DFT results

crystal & symmetry & case & method & remark & result \\
\hline
single gas-phase pair of neutral Tc and Ir atoms & - & lowest state identified, negative values mean the iridium end is negative & scalar-relativistic r2SCAN & - & dipole moment with the atoms 1.4 Å apart -0.06 D; dipole moment with the atoms 1.5 Å apart 0.04 D; dipole moment with the atoms 1.6 Å apart 0.03 D; dipole moment with the atoms 1.8 Å apart -0.42 D; dipole moment with the atoms 2 Å apart -1.59 D \\
initially clean Ni(111) after adsorption of 9.6 S atoms per nm² & - & reaction S(g) → S(surface), cell area 0.62 nm² & rev-vdW-DF2//r2SCAN+rVV10 & r2SCAN+rVV10 missed its lab check; a rebuilt layer, which a real surface needn't reach; its electronic state is in doubt & average reaction energy from zero to this coverage -4.71 eV \\
cubic C1 Ta1 & Fm$\bar{3}$m, no. 225 & random distribution of Si on the Ta sublattice, 2.9 defects per 100 lattice sites, i.e. 6% of the Ta sublattice & r2SCAN on PBEsol geometries & - & g(E$_F$), electronic density of states per atom at the Fermi level 0.26 states/(eV atom) \\
gas-phase CO⁺ formation via e⁻ + Co(CO)(NO)(OH2) → Co(NO)(OH2) + CO⁺ + 2e⁻ & - & - & PBE0-D3(BJ)//ωB97X-D3(BJ) & not checked against measurements & reaction threshold energy from thermochemistry at 0 K 15.53 eV \\
otherwise H-terminated 4H-SiC(000$\bar{1}$) & - & reaction SiH2(g) + CH3* → CH2(SiH3)* (insertion in a surface bond) at a surface C atom, C-H at a neighbouring site, 0.98 nm² periodic surface cell & r2SCAN+rVV10 & not checked against measurements; a structure isn't fully relaxed & E$_{TS}$ − E(separated reactants) 0.21 eV \\
monoclinic HfO2 & P21/c & Ni on Hf's site, net spin 2 μB at charge -2 and 1 μB at charge -3 & r2SCAN & the carrier changes its orbital on the way; one vibration describes it poorly; from an extrapolated curve; such barriers missed their lab check, and real ones can be far lower & E$_b$,n (classical, CC diagram, q = -2 before capture) 0.49 eV; activation barrier for capture of an electron at charge -2, Marcus model 0.34 eV \\
tetragonal (P42/nmc) Hf$_{0.5}$Zr$_{0.5}$O$_2$:Ga with Ga at a cation-site fraction of 18.8% and compensating V_O at an O-site fraction of 4.69% & - & fully relaxed, single Hf$_{13}$Zr$_{13}$Ga$_6$O$_{61}$ SQS & PBEsol & not checked against measurements; the tetragonal cell is distorted, and is tetragonal only on average & computed energy band gap (counting any defect levels) 3.82 eV \\
amorphous In-Ga-Zn oxide (In:Ga:Zn = 4:1:1) & - & O atom (bonded to 3 In and 1 Ga; 2.78 Å from the defect) at an O vacancy (charge 0; the missing O was bonded to 3 In and 1 Ga; nearest metals Ga at 1.5 Å, In at 1.8 Å, In at 2.3 Å, In at 2.8 Å and In at 3.8 Å) & r2SCAN & not checked against measurements; a learned potential made the glass; with the core hole its sign may differ & O 1s BE shift (initial state only) vs. mean O BE of the defect-free film 0.44 eV; O 1s binding energy shift in the initial-state approximation, relative to the same atom without the defect 0.04 eV \\
cubic Cu & Fm$\bar{3}$m, no. 225 & isolated [110] nanowire with a diameter of 1.15 nm, made, longitudinal transport at 300 K, 23 atoms per period & r2SCAN & not checked against measurements & ballistic conductance 14.5 G₀; ballistic conductance normalised to cross-sectional area 1.08 ×10¹⁵ S/m²; ratio of ballistic conductance per cross-sectional area to that of the bulk 0.920; relative conductivity σ/σ$_{bulk}$ (constant-τ approximation, same τ for both) 0.809 \\
Si$_4$O$_5$N$_2$ on (001)-oriented Si & - & interstitial H (charge +1; 0.9 Å into the Si from the interface; nearest its centre are H at 0.0 Å, Si at 1.5 Å and O at 2.4 Å) in a stack & PBEsol on HSE06 geometries & atoms' shifts narrowly missed their lab check; one small model of the interface & defect-induced ΔE$_B$(Si 2p) (initial state, one atom 2.7 Å from the defect center, higher of 2 distinct values there) 1.01 eV; defect-induced Si 2p BE shift in the initial-state approximation (one atom, 2.9 Å from the defect center) 0.21 eV; defect-induced Si 2p BE shift in the initial-state approximation (one atom, 3.0 Å from the defect center) 0.25 eV; defect-induced Si 2p BE shift in the initial-state approximation (one atom, 3.1 Å from the defect center) 0.20 eV; defect-induced Si 2p BE shift in the initial-state approximation (one atom, 3.2 Å from the defect center) 0.34 eV; defect-induced O 1s BE shift in the initial-state approximation (one atom, 3.2 Å from the defect center) 0.33 eV \\
elementary step MoO$_2$Br$_2$* → MoO$_2$Br* + Br* on H-covered Mo(110) with 5.3 preadsorbed H atoms per nm² & - & A = 1.12 nm² & r2SCAN+rVV10//rev-vdW-DF2 & the same calculation in rev-vdW-DF2 missed its lab check on clean surfaces' barriers & energy of the activated complex relative to the reactant in the gas phase -5.48 eV; transition-state energy relative to that on the clean surface, both referenced to the gas phase 0.27 eV \\
gas-phase dissociative ionization e⁻ + Si(nPr)(OMe) → Si(OMe) + nPr⁺ (rearranged) + 2 e⁻ & - & - & ωB97M-V//ωB97X-D3(BJ) & not checked against measurements & reaction threshold energy from thermochemistry at 0 K 10.12 eV \\
perovskite GdScO3 & - & (001) film at -2% biaxial strain, space group P21/m, pseudocubic axes a ≤ b & LDA & the same calculation in PBEsol on the r2SCAN+rVV10 structure missed its lab check & optical relative permittivity parallel to a 4.98; ε$_∞$ along b 4.69; clamped-ion dielectric constant in the c direction 4.97 \\
α-Ti & P63/mmc & vacancy of Ti & RPBE & the same calculation in PBEsol missed its lab check & relaxation volume ΔV$_{rel}$ -6.5 Å^3; rate of change of formation energy with (001) in-plane biaxial tensile strain 35 meV/%; strain coefficient of the formation energy for uniaxial stress along [100], tension positive 11 meV/% \\
organosilicate glass (SiCOH) with 25% of its bridges as Si-CH$_2$-Si (Si$_{32}$C$_{16}$O$_{48}$H$_{32}$ model) & - & reaction Si-O + NH3 → Si-NH2 + H-O of one molecule with one Si-O bond, before the reactant molecule is introduced, at a 1.62 Å bond chosen as representative, target Si bound to 4 O, leaving-group O shared by 2 Si with a bridging angle of 136° & r2SCAN+rVV10 & the glass is a bond-switching model & net charge on the attacked Si by Bader partitioning 3.26 e; q$_{Bader}$(leaving O) -1.64 e \\
(100) surface of HfF$_4$ & - & ligand transfer F* + BBr3 → Br* + BFBr2, which hands Br to a top Hf atom (originally bonded to 6 F), cell area 1.52 nm² & transition-state theory on RPBE//r2SCAN+rVV10 & r2SCAN+rVV10 missed its lab check on barriers; a lower path may exist & log10(rate/s⁻¹) per free site, from the gas at 1 Torr and 150 °C -9.0; log10(rate/s⁻¹) per free site, from the gas at 1 Torr and 250 °C -7.2; log10(rate/s⁻¹) per free site, from the gas at 1 Torr and 350 °C -5.9 \\
a-SiO$_2$ with a surface OH coverage of 4.1 per nm² & - & reaction Ru(chd)(CO)3 → Ru(chd)(CO)2* + CO (Ru(chd)(CO)3 = tricarbonyl(1,3-cyclohexadiene)ruthenium) at a full inhibitor layer of (dimethylamino)trimethylsilane (bound by SiMe3(NMe2) + H* → SiC3H9* + C2H7N; 2.8 per nm²), less one molecule per cell,, supercell area 1.45 nm², p$_{gas}$ = 10 Pa & transition-state theory on ωB97M-V//r2SCAN+rVV10 & not checked against measurements; a product has no bond to the surface, and might desorb; one patch of a glass that a learned potential made; the slab has a lower form; with estimated vibrations & log10 of the backward rate constant (s⁻¹) at 250 °C 10.6; E$_a$ for desorption of the gaseous product (Arrhenius, 250 °C) 0.20 eV; common logarithm of k$_{des}$ in s⁻¹ for the volatile product at 250 °C 11.5 \\
β-LiSn & - & at the r2SCAN equilibrium geometry & HSE06 + Boltzmann transport with a constant mean free path & not checked against measurements & three-axis average of the transverse orbital MR at a field-mean free path product of 100 T nm 4.2 %; three-axis average of the transverse orbital MR at a field-mean free path product of 1000 T nm 92 %; three-axis-averaged longitudinal orbital magnetoresistance at Bλ = 100 T·nm 2.4 %; three-axis-averaged longitudinal orbital magnetoresistance at Bλ = 1000 T·nm 33 % \\
Al1 N1 & - & arsenic atom occupying an aluminum lattice site (As$_{Al}$), charge +1, spin 1/2, about Cs symmetry, nucleus: Al with 4 N at 1.87 to 1.89 Å, 1.88 Å from the atom with the most spin, mean of 2 alike & DD-PBE0 on HSE06 geometries & this charge is never the stable one & ²⁷Al C$_Q$ -2.88 MHz; atomic spin population (Voronoi partitioning) 0.005 electrons \\
amorphous TiO2 with 4.1 OH per nm² & - & bis(acetylacetonato)dioxomolybdenum adsorbed, 1.46 nm² cell & transition-state theory on HSE06-D3(BJ)//r2SCAN+rVV10 & not checked against measurements; a lower, reacted state exists; one patch of a glass that a learned potential made & E$_a$(molecular desorption, 250 °C) in the Arrhenius rate law 1.84 eV; base-10 logarithm of the rate constant for desorption of the intact molecule in s⁻¹ at 150 °C -1.3; base-10 logarithm of the rate constant for desorption of the intact molecule in s⁻¹ at 250 °C 2.9; base-10 logarithm of the rate constant for desorption of the intact molecule in s⁻¹ at 350 °C 5.7; base-10 logarithm of the rate constant for desorption of the intact molecule in s⁻¹ at 450 °C 7.7 \\
gas-phase dissociation Mo(iPrCp)2H2⁻ → Mo(iPrCp)H2 + iPrCp⁻ & - & - & ωB97M-V//ωB97X-D3(BJ) & not checked against measurements; the ion is at best metastable & ΔE of dissociation at 0 K 2.84 eV \\
amorphous multicomponent oxide with In, Ga and Zn cations in a mole ratio of 1:1:2 & - & O atom (bonded to 1 Ga and 3 Zn; 2.64 Å from the defect) at interstitial H (charge -1; as H on metal; nearest metals Ga at 1.7 Å, In at 1.9 Å, Zn at 2.7 Å, In at 3.1 Å and Zn at 3.2 Å) & LAK on r2SCAN geometries & such values missed their lab check; a learned potential made the glass; usually not the lowest form at this charge & ¹⁷O quadrupole coupling constant (C_Q) -1.72 MHz \\
the reaction Al(C2H5)3Cl* + TiCl3* → Al(C2H5)2Cl* + Ti(C2H5)Cl3* on Al-terminated γ-TiAl(110) & - & - & harmonic transition-state theory on r2SCAN+rVV10//rev-vdW-DF2 & the same calculation in rev-vdW-DF2 missed its lab check on barriers; the energy of spin polarization is rev-vdW-DF2's; the barrier may be too low, as DFT didn't follow the whole path; the slab's lower magnetic state isn't used & log10 of the forward rate constant in site⁻¹ s⁻¹ at 200 °C and unit coverages 8.9; log10 of the forward rate constant in site⁻¹ s⁻¹ at 300 °C and unit coverages 9.6; log10 of the forward rate constant in site⁻¹ s⁻¹ at 400 °C and unit coverages 10.1 \\
bare Al(111) & - & surface Al atom (bonded to 6 Al, and to N of the adsorbate; 0.4 Å above the adsorbate-free surface's top heavy atom) beside intact adsorbed pyridine, coverage 0.91 per nm² & RPBE ΔSCF on r2SCAN+rVV10 geometries & its lab check passed, but had no case like this & Fermi-referenced Al 2p3/2 XPS binding energy calibrated to a single measured peak 73.09 eV; Al 2p3/2 core-level shift with respect to the substrate line 0.45 eV \\
P42/mnm SnO$_2$ with [Hf_Sn] = 1.1×10²¹ cm⁻³ (4.17% of Sn sites) & - & neutral dopants on a regular lattice, r2SCAN cell of the dopant-free crystal, SOC off & r2SCAN & not checked against measurements & host-band free-carrier count per dopant 0.00 \\
P substituting for Sc at the Σ3 (112)[1-10] symmetric tilt grain boundary in L12 Al3Sc & - & 0.61 solute atoms per nm² & r2SCAN & not checked against measurements & lowest segregation energy relative to the same kind of site in bulk Al$_3$Sc (negative if bound) -2.06 eV \\
gas-phase reaction ReI6 → ReI5 + I & - & - & a collision-limit estimate on ωB97M-V//PBE0-D3(BJ) & not checked against measurements; the functionals disagree widely; spin-contaminated; a species has a lower, rearranged form; at the collision or kT/h limit & log10(k∞,max/s⁻¹) at 200 °C 13.0; log10(k∞,max/s⁻¹) at 300 °C 13.1; log10(k∞,max/s⁻¹) at 400 °C 13.1 \\
HfZrO4 & P-1 & interstitial Na, an ordered alloy & r2SCAN & a lower state may be missing & number of unpaired electrons in the +1 charge state 0.0; number of unpaired electrons in the 0 charge state 1 \\
interstitial H near the interface of monoclinic HfO2(001) on amorphous SiO2 & - & 1.5 Å into the amorphous SiO2 from interface 1, bonded to 1 O at charge +1, bonded to 1 Si at charge -1 & HISS & one site in one model; the same calculation in HSE06 missed its lab check & (+1/-1) charge transition level above the VBM of monoclinic HfO$_2$ 4.72 eV \\
the gas-phase ligand exchange NbF5 + AlCl3 → NbClF4 + AlCl2F & - & - & collision-limit rate theory on ωB97M-V//ωB97X-D3(BJ) & not checked against measurements; no saddle was found, and the real rate may be far lower; the pair may be trapped as a complex & log10 of an upper bound on the high-pressure-limit rate coefficient in cm³ molecule⁻¹ s⁻¹ at 100 °C -10.0; log10 of an upper bound on the high-pressure-limit rate coefficient in cm³ molecule⁻¹ s⁻¹ at 200 °C -9.8; log10 of an upper bound on the high-pressure-limit rate coefficient in cm³ molecule⁻¹ s⁻¹ at 300 °C -9.7; log10 of an upper bound on the high-pressure-limit rate coefficient in cm³ molecule⁻¹ s⁻¹ at 400 °C -9.7 \\
H-passivated Si(100)-(2×1), each dimer atom bonded to one H & - & reaction Si-H* + MgCp2 → Si-Mg(C5H5)* + CpH (ligand exchange on a hydrogen-ended surface), surface supercell of 1.18 nm² & transition-state theory on rev-vdW-DF2//r2SCAN+rVV10 & not checked against measurements & lg(k/s⁻¹), adsorbed state → TS, at 100 °C -3.2; lg(k/s⁻¹), adsorbed state → TS, at 200 °C 0.2; lg(k/s⁻¹), adsorbed state → TS, at 300 °C 2.5; lg(k/s⁻¹), adsorbed state → TS, at 400 °C 4.0 \\
reaction Ti(CH3CH(CH3)O)3(NH2)* → Ti(CH3CH(CH3)O)2(NH2)* + CH3CH(CH3)O* on N/Ti-terminated TiN(100) & - & - & harmonic transition-state theory on rev-vdW-DF2 & this method missed its lab check on barriers & base-10 logarithm of the forward reaction rate constant in s⁻¹ at 200 °C -4.4; base-10 logarithm of the forward reaction rate constant in s⁻¹ at 300 °C -1.3; base-10 logarithm of the forward reaction rate constant in s⁻¹ at 400 °C 0.9; 300 °C reverse rate constant per site at unit coverages, log10(k/s⁻¹) 8.6 \\